DFT results

According to revTPSS, CoPd (R-3m) (+2.25% uniaxial strain along [0001]) has a density of electronic states g(E) within roughly 0.2 eV on either side of the Fermi level of 1.139 states/eV per atom, an average Fermi velocity of 3.561 10⁵ m/s, a spin polarization near the Fermi level of -72.82 % and a largest single-site spin moment (m_max) of 1.971 Bohr magnetons. Experimentally, unstrained CoPd (phase not stated) has an ordered moment of 2 μB (for Co, neutron diffraction).
At the DFT-PBEsol level, MgIn3 (I4/mmm) shows a density of electronic states g(E) within roughly 0.2 eV on either side of the Fermi level of 0.436 states/eV per atom and an average Fermi velocity of 12.15 10⁵ m/s.
At the DFT-PBEsol level, TiHf2CN2 (P-3m1) shows a density of electronic states g(E) within roughly 0.2 eV on either side of the Fermi level of 0.331 states/eV per atom, a direction-averaged Drude plasma frequency of 5.829 eV, an ωp (basal plane) of 5.960 eV, a Drude plasma frequency for light polarized along c of 5.558 eV, a ρ0λ averaged over transport directions of 9.690 10⁻¹⁶ Ω m² and an ab-plane ρ × λ of 8.950 10⁻¹⁶ Ω m².
At the DFT-PBEsol level, zinc-blende Sn0.5Ge0.5 (at 4 GPa) (remark: doubtful) shows a density of electronic states g(E) within roughly 0.2 eV on either side of the Fermi level of 0.024 states/eV per atom.